Computed values

| Crystal | System | Theory | Remark | Base-10 logarithm of the per-bond Eyring rate in s⁻¹ at 80 °C and an etchant concentration of 1 mol L⁻¹ |
|---|---|---|---|---|
| the aqueous oxidation of the Si-Si bond of Si(OSiH3)(SiH3)2-SiH3 (a cluster model of silicon under its native oxide) by HO2⁻ | 3 further explicit waters, etchant at 1 mol/L, multistep oxidation | r²SCAN-D4/SMD//B3LYP-D4 | this method missed its lab check; the change with temperature is unreliable; rough, as its top isn't a saddle | 8.2 |